{"compound": "a-SiO₂ with an OH site density of 4.1 sites/nm²", "system": "reaction OH* + CF3COOH → O2CCF3* + H2O, A = 1.45 nm², P = 10 Pa", "method": "transition-state theory on ωB97M-V//r2SCAN+rVV10", "remark": "r2SCAN+rVV10 missed its lab check on sticking probabilities; one patch of a glass that a learned potential made; the slab has a lower form", "log10 of the net rate per site in s⁻¹ at 150 °C, ignoring competing reactions": -4.8, "log10 of the net rate per site in s⁻¹ at 250 °C, ignoring competing reactions": -4.3, "log10 of the net rate per site in s⁻¹ at 350 °C, ignoring competing reactions": -3.9, "log10 of the net rate per site in s⁻¹ at 450 °C, ignoring competing reactions": -3.7}